Computed values

RPBE//r2SCAN+rVV10 gives the etch reaction NiO(s) + 2 HCl(g) + CO(g) → NiCl2(CO)(g) + H2O(g) of NiO (bulk) (Fm-3m) (remark: only r2SCAN+rVV10 has a lab check's verdict; another spin state is close in energy) an overall reaction energy per atom removed of -1.03 eV.

ωB97M-V//r2SCAN+rVV10 predicts that the reaction Zr* + 4 F* + DME(g) → ZrF4(DME)(g) (DME = 1,2-dimethoxyethane) at the added Zr atom (originally bonded to 6 F) on β-ZrF4(100) with one added ZrF4 unit (1.54 nm² slab cell) (remark: not checked against measurements) has an overall reaction energy per atom removed of 0.60 eV.

rev-vdW-DF2//r2SCAN+rVV10 predicts that the reaction Hf* + 4 F* + 4 SiCl4(g) → Hf vacancy + HfCl4(g) + 4 SiFCl3(g) at a top Hf atom (originally bonded to 6 F; already out on the surface, 6.3 Å from its lattice site) on fluorinated (-111) facet of m-HfO2 carrying 18.3 F per square nanometre (1.31 nm² supercell with the surface rebuilt) (remark: r2SCAN+rVV10 missed its lab check on which materials etch; the surface has many rebuilt forms, and lower ones may exist; the surface is metastable, as it has a lower form) has an overall reaction energy per atom removed of 0.94 eV.

RPBE//r2SCAN+rVV10 predicts that the etch reaction LaCl3(s) + HNMe2(g) → LaCl2(NMe2)(g) + HCl(g) of LaCl3 (bulk) (P63/m) (remark: only r2SCAN+rVV10 has a lab check's verdict) has an overall reaction energy per atom removed of 2.76 eV.

rev-vdW-DF2//r2SCAN+rVV10 gives the reaction Ca* + 2 F* + 2 C2H6(g) → Ca vacancy + Ca(C2H5)2(g) + 2 HF(g) at a top Ca atom (originally bonded to 7 F) on (111) CaF2 surface (1.52 nm² slab cell) (remark: r2SCAN+rVV10 missed its lab check on which materials etch) an overall reaction energy per atom removed of 11.62 eV.

RPBE//r2SCAN+rVV10 gives the reaction Y* + 3 F* + SiI4(g) → Y vacancy + YF2I(g) + SiFI3(g) at a top Y atom (originally bonded to 3 O and 3 F) on fluorine-terminated bixbyite-type Y2O3(111) with a F surface density of 3.1 nm⁻² (1.94 nm² slab cell) (remark: r2SCAN+rVV10 missed its lab check on which materials etch) an overall reaction energy per atom removed of 5.69 eV.

RPBE//r2SCAN+rVV10 predicts that the reaction Si* + 4 HCOOH(g) → Si vacancy holding 4 H + Si(HCOO)4(g) at a top Si atom (originally bonded to 4 O) on amorphous SiO2 with 1.4 free OH per nm² (1.45 nm² cell) (remark: r2SCAN+rVV10 missed its lab check on which materials etch; a state may be metastable; another Si also takes a fifth neighbour, which the equation doesn't show; one patch of a glass that a learned potential made; the site is in a strained three-membered ring; the surface is metastable, as it has a lower form) has an overall reaction energy per atom removed of -0.30 eV.

HSE06-D3(BJ)//r2SCAN+rVV10 predicts that the reaction Mg* + 2 F* + 2 NMe3(g) → Mg vacancy + MgF2(NMe3)2(g) at a top Mg atom (originally bonded to 5 F) on (110) MgF2 surface (1.58 nm² slab cell) (remark: not checked against measurements) has an overall reaction energy per atom removed of 3.50 eV.

HSE06-D3(BJ)//r2SCAN+rVV10 gives the etch reaction SrF2(s) + TMEDA(g) → SrF2(TMEDA)(g) (TMEDA = tetramethylethylenediamine) of SrF2 (bulk) (Fm-3m) (remark: only r2SCAN+rVV10 has a lab check's verdict) an overall reaction energy per atom removed of 3.10 eV.

r2SCAN+rVV10 predicts that the etch reaction CdF2(s) + HNMe2(g) → CdF(NMe2)(g) + HF(g) of bulk CdF2 (Fm-3m) has an overall reaction energy per atom removed of 3.89 eV.

ωB97M-V//r2SCAN+rVV10 gives the reaction Al* + 3 F* + iPrOH(g) → AlF2(OiPr)(g) + HF(g) at the added Al atom (originally bonded to 5 F) on AlF3/α-AlF3(01-12) with one AlF3 unit added (1.92 nm² slab cell) (remark: r2SCAN+rVV10 missed its lab check on which materials etch) an overall reaction energy per atom removed of 3.76 eV.

HSE06-D3(BJ)//r2SCAN+rVV10 gives the reaction Al* + 3 F* + CF3COOH(g) → Al vacancy + AlF2(CF3COO)(g) + HF(g) at a top Al atom (originally bonded to 3 F and 3 O) on α-Al2O3(0001) slab with a fluorinated surface holding 10.2 F per nm² (1.37 nm² supercell with the surface rebuilt) (remark: r2SCAN+rVV10 missed its lab check on which materials etch; the surface has many rebuilt forms, and lower ones may exist) an overall reaction energy per atom removed of 4.33 eV.

rev-vdW-DF2//r2SCAN+rVV10 gives the etch reaction PdCl2(s) + 2 H(Me2amd)(g) → Pd(Me2amd)2(g) + 2 HCl(g) (Me2amd = N,N'-dimethylacetamidinate) of PdCl2 (bulk) (Pnnm) (remark: only r2SCAN+rVV10 has a lab check's verdict) an overall reaction energy per atom removed of 1.80 eV.

rev-vdW-DF2//r2SCAN+rVV10 predicts that the etch reaction ZnF2(s) + 2 CH3CN(g) → ZnF2(CH3CN)2(g) of ZnF2 (bulk) (P42/mnm) (remark: only r2SCAN+rVV10 has a lab check's verdict) has an overall reaction energy per atom removed of 1.22 eV.

r2SCAN+rVV10 gives the etch reaction FeF3(s) + 3 Hhfac(g) → Fe(hfac)3(g) + 3 HF(g) of FeF3 (bulk) (R-3c) (remark: another spin state is close in energy) an overall reaction energy per atom removed of 1.32 eV.

rev-vdW-DF2//r2SCAN+rVV10 predicts that the reaction Zr* + 4 F* + 4 Zn(C2H5)2(g) → Zr vacancy + Zr(C2H5)4(g) + 4 ZnF(C2H5)(g) at a top Zr atom (originally bonded to 6 F) on β-ZrF4 (-111) surface (1.80 nm² slab cell) (remark: r2SCAN+rVV10 missed its lab check on which materials etch) has an overall reaction energy per atom removed of 7.05 eV.

RPBE//r2SCAN+rVV10 predicts that the etch reaction InF3(s) + 2 iPrOH(g) → InF(OiPr)2(g) + 2 HF(g) of InF3 (bulk) (R-3c) (remark: only r2SCAN+rVV10 has a lab check's verdict) has an overall reaction energy per atom removed of 2.62 eV.

ωB97M-V//r2SCAN+rVV10 predicts that the reaction Y* + 3 F* + 3 Hacac(g) → Y(acac)3(g) + 3 HF(g) at the added Y atom (originally bonded to 6 F) on YF3(010) surface with one added formula unit of YF3 (1.66 nm² slab cell) (remark: r2SCAN+rVV10 missed its lab check on which materials etch) has an overall reaction energy per atom removed of 1.79 eV.

RPBE//r2SCAN+rVV10 predicts that the etch reaction SnF4(s) + 3 CF3COOH(g) → SnF(CF3COO)3(g) + 3 HF(g) of SnF4 (bulk) (I4/mmm) (remark: only r2SCAN+rVV10 has a lab check's verdict) has an overall reaction energy per atom removed of 0.62 eV.

HSE06-D3(BJ)//r2SCAN+rVV10 gives the reaction Cu* + Cl* + HBr(g) → Cu vacancy + CuBr(g) + HCl(g) at a top Cu atom (originally bonded to 3 Cl) on (110) CuCl surface (1.60 nm² slab cell) (remark: r2SCAN+rVV10 missed its lab check on which materials etch; the whole slab distorted, so it may not be the real surface) an overall reaction energy per atom removed of 2.69 eV.

ωB97M-V//r2SCAN+rVV10 gives the reaction Sn* + 4 F* + 3 CH4(g) → Sn vacancy + SnF(CH3)3(g) + 3 HF(g) at a top Sn atom (originally bonded to 5 O and 1 F) on fluorinated (110) surface of rutile SnO2 bearing 9.3 F atoms per nm² (1.29 nm² slab cell) (remark: r2SCAN+rVV10 missed its lab check on which materials etch; sensitive to the slab's thickness) an overall reaction energy per atom removed of 7.83 eV.

r2SCAN+rVV10 predicts that the reaction Ga* + 3 F* + 3 Htfac(g) → Ga vacancy + Ga(tfac)3(g) + 3 HF(g) (tfac = trifluoroacetylacetonate) at a top Ga atom (originally bonded to 5 F) on GaF3(01-12) at its fivefold site (2.01 nm² slab cell) (remark: this method missed its lab check on which materials etch) has an overall reaction energy per atom removed of 3.34 eV.

ωB97M-V//r2SCAN+rVV10 predicts that the reaction La* + 3 HCl(g) + pyridine(g) → La vacancy holding 3 H + LaCl3(py)(g) (py = pyridine) at a top La atom (originally bonded to 6 O) on bare h-La2O3(0001) slab (1.20 nm² slab cell) (remark: not checked against measurements) has an overall reaction energy per atom removed of -2.33 eV.

RPBE//r2SCAN+rVV10 predicts that the reaction Ni* + 2 Cl* + Hacnac(g) → Ni vacancy + NiCl(acnac)(g) + HCl(g) (acnac = 4-iminopent-2-en-2-olate) at a top Ni atom (originally bonded to 5 Cl) on NiCl2(10-14) (1.44 nm² cell) (remark: r2SCAN+rVV10 missed its lab check on which materials etch; another spin state is close in energy) has an overall reaction energy per atom removed of 1.28 eV.